Crystal	Space group	Case	Method	Remark	Result
YIrSi(101) surface	Pnma, #62	terminated by Y2Si over Ir	r²SCAN	-	surface formation energy 1.31 J/m2
ZnSnSbAs	Cc, #9	point defect H_i, Δμ at the growth limit of lowest defect ΔHf	r²SCAN+rVV10 with HSE06 band edges	further charges may be stable	defect formation energy at mid-gap 1.66 eV
C1b MnRhSb(100) surface	-	terminated by half a layer of Rh over MnSb	r²SCAN	-	mean E_surf 1.40 J/m2; half the trace of the mean surface stress tensor (tensile positive) 1.2 N/m
Cu2CdSiSeS3	Cm, #8	hole trapped by its own lattice distortion	r²SCAN	no self-trapped carrier was found	self-trapping energy EST 0.00 eV
YbRu3B2	P6/mmm, #191	-	r²SCAN	-	N(EF) with SOC 1.40 per eV per atom
antifluorite potassium hexachloroplatinate	-	point defect K_i	r²SCAN+rVV10 with HSE06 band edges	further charges may be stable	ZPL for capture of a valence-band hole (initial charge state 0) 2.21 eV; reorganisation energy λ for hole capture by a centre of charge 0 0.90 eV; ⟨ħω⟩ (h⁺ capture, initial q = 0) 26 meV; lower bound on the Huang–Rhys factor S for hole capture in charge state 0 34.6; classical barrier for nonradiative hole capture in charge state 0 0.47 eV; free-to-bound emission peak (radiative hole capture, initial q = 0) 1.30 eV
RbIn5S8	C2/m, #12	point defect S_i	HSE	further charges may be stable	transition level (4+/2+) above Ev 0.38 eV; transition level (4+/2+) below Ec 1.95 eV; transition level (2+/0) above Ev 1.22 eV; transition level (2+/0) below Ec 1.11 eV
Cu0.5Ag0.5AlTe2	I-42d	random alloy	HSE	-	computed energy band gap 2.15 eV
Mg3ZnO4	P-43m, #215	point defect N_O	r²SCAN with HSE06 band edges	-	FWHM at 300 K of the luminescence from hole capture by a centre of charge -1 0.58 eV
sinoite (disilicon dinitride oxide)	-	P_Si-Al_Si pair	HSE	-	binding energy Eb (Fermi energy at the valence band edge, energy released on pairing) 0.43 eV; binding energy Eb (Fermi energy at mid-gap, energy released on pairing) 1.05 eV; binding energy Eb (neutral pair from neutral constituents, energy released on pairing) 5.67 eV
L12 Mn3Rh	Pm-3m	(110) surface, ending in 2 Mn over MnRh	r²SCAN	-	work function φ 3.79 eV
Nb2PdSe2S4	C2/m, #12	-	r²SCAN+rVV10	-	atomic volume 20.6 Å³ per atom